DFT results

Crystal  Symmetry  Case  Theory  Remark  Result
interstitial H in amorphous In-Ga-Zn oxide (In:Ga:Zn = 2:1:2)  -  charge -1, with H bonded to Zn at 1.83 Å, In at 1.88 Å, and 2.54 Å from the nearest O  r2SCAN  a learned potential made the glass; this method's wavenumbers just missed their lab check  largest harmonic wavenumber of the hydrogen vibrations 1379 cm^-1; Bader charge of the hydrogen atom -0.43 e
a-InGaZnO (In:Ga:Zn = 2:1:1)  -  O atom (neighbours Ga at 1.84 Å (which has 4 O), Zn at 2.19 Å (4 O), In at 2.26 Å (5 O), In at 2.35 Å (5 O); 2.91 Å from the defect) at an O vacancy (charge 0; the missing O was bonded to 2 In, 1 Ga and 1 Zn; nearest metals Ga at 1.7 Å, In at 2.0 Å, In at 2.2 Å, Zn at 2.2 Å and Zn at 3.1 Å)  r2SCAN with a full core hole  such values missed their lab check; a learned potential made the glass; it may ionize in a larger cell  O K-edge XAS onset shift vs. the same atom in the defect-free structure -0.20 eV; O K-edge XAS centroid shift vs. the same atom in the defect-free structure 0.14 eV
ligand exchange reaction [RuF(OH)(H2O)4]²⁺ + HF → [RuF2(H2O)4]²⁺ + H2O in water  -  -  ωB97M-V/SMD//B3LYP-D4 with no outer waters  not checked against measurements, and ωB97M-V/SMD's mean absolute error on binding constants is 8.1 log units  log K at 25 °C 0.6; Δ_rG° at 25 °C -3.3 kJ mol⁻¹
SiO2/GaN (polar faces)  -  Ga atom (bonded to 3 N at 1.93 to 1.94 Å and 1 O at 1.94 Å; 0.9 Å into the GaN from the interface at the Ga face (0001) of GaN) in a stack  r2SCAN ΔSCF on HSE06 geometries  atoms' shifts narrowly missed their lab check; one small model of the interface  Ga 2p core-electron binding energy shift (ΔCEBE), with the GaN interior average set to zero 0.29 eV
TiN  #225  isolated 0.85 nm thick (100) slab, thickness 4 ML, temperature 300 K, current direction [011]  r2SCAN  not checked against measurements  ballistic-limit G/W (chemical potential shift Δμ = -0.2 eV) 11.4 G₀/nm; ballistic-limit G/W (chemical potential shift Δμ = -0.1 eV) 12.1 G₀/nm; ballistic-limit G/W (chemical potential shift Δμ = +0.1 eV) 15.1 G₀/nm; ballistic-limit G/W (chemical potential shift Δμ = +0.2 eV) 15.9 G₀/nm
gas-phase dissociative ionization e⁻ + Hf(OtBu)3 → Hf(OtBu)2 + OtBu⁺ (rearranged) + 2 e⁻  -  -  r2SCAN-D4//ωB97X-D3(BJ)  not checked against measurements  thermodynamic threshold energy at 0 K 11.22 eV
polar o-Hf0.5Zr0.5O2 with 12.5% of the cations replaced by C  -  fully relaxed, one Hf14Zr14C4O64 special quasirandom structure (SQS), single-domain, x_1 along the long axis and x_3 along P, with P referenced to fluorite  PBEsol  not checked against measurements; functionals disagree widely  piezoelectric coefficient e33 -0.86 C/m²
H-terminated Si(111) (one H per surface Si atom)  -  etch step (*Si)3Si• + PF5(g) → (*Si)3SiF + PF4(g) (the dangling bond taking F from PF5), computational cell spanning 1.15 nm² in the surface plane  transition-state theory on HSE06-D3(BJ)//r2SCAN+rVV10 with a ωB97M-V cluster correction  r2SCAN+rVV10 missed its lab check on barriers; semilocal DFT tends to lower or remove radicals' barriers  log₁₀ of the barrier-crossing rate (s⁻¹ per free site) from the gas phase at 25 °C and 1 Torr -14.1; log₁₀ of the barrier-crossing rate (s⁻¹ per free site) from the gas phase at 250 °C and 1 Torr -6.9; log₁₀ of the barrier-crossing rate (s⁻¹ per free site) from the gas phase at 600 °C and 1 Torr -2.8; common logarithm of the rate coefficient in s⁻¹ for crossing the barrier from the adsorbed state at 25 °C -6.5; common logarithm of the rate coefficient in s⁻¹ for crossing the barrier from the adsorbed state at 250 °C 1.8
phosphosilicate glass with one P to eight Si (modelled as Si32P4O74)  -  reaction P-O + HCl → P-Cl + H-O of one molecule with one P-O bond, at one 1.57 Å bond picked as typical, with the attacked P bonded to 4 O, and the leaving O to 1 P and 1 Si at an angle of 134° to the bond  transition-state theory on r2SCAN+rVV10  not checked against measurements; the glass is a bond-switching model; rough, as the saddle's unstable mode wasn't resolved; no tunnelling or back reaction  common logarithm of the preexponential factor A in s⁻¹ (T = 25 °C, zero-point contribution included) 10.9; log10 of the rate constant in s⁻¹ from the pre-reaction complex at 400 °C -8.0; log₁₀ k_eff (effective rate per bond in s⁻¹, equilibrium with 1 bar gas, 400 °C) -11.8; common logarithm of the preexponential factor A in s⁻¹ (T = 400 °C, zero-point contribution included) 11.4; log10 of the rate constant in s⁻¹ from the pre-reaction complex at 900 °C 0.4; log₁₀ k_eff (effective rate per bond in s⁻¹, equilibrium with 1 bar gas, 900 °C) -4.4
4H-SiC  -  N(i)-F(C), 4H polytype, charge +1, spin 1/2, on the hexagonal site of C, about Cs symmetry, nucleus: C with 4 Si at 1.87 to 1.90 Å, 2.53 Å from the atom with the most spin  HSE06  a lower, rearranged state exists  isotropic HFCC for ¹³C 32.4 MHz; b(¹³C) (where A∥ = a + 2b) 9.54 MHz; integrated spin magnetization in the atom's Voronoi volume 0.085 electrons; s-orbital spin population in the atom's PAW sphere 0.006 electrons; net p-electron spin within the atom's projector augmented-wave sphere 0.050 electrons
the gas-phase dissociative electron attachment e⁻ + CH2(SiCl3)2 → SiCl3CHSiCl3 + H⁻  -  parent molecule: bis(trichlorosilyl)methane  ωB97M-V//ωB97X-D3(BJ)  not checked against measurements  thermodynamic threshold energy at 0 K 3.52 eV
a-SiO2 (4.1 OH/nm²)  -  reaction O-H* + TiBr4 → O-TiBr3* + HBr, cell footprint 1.45 nm²  optB88-vdW//r2SCAN+rVV10  r2SCAN+rVV10 missed its lab check on barriers; a higher saddle may lie on the way; a lower path may exist; one patch of a glass that a learned potential made; the slab has a lower form  apparent barrier (transition state vs. separated reactants) -0.24 eV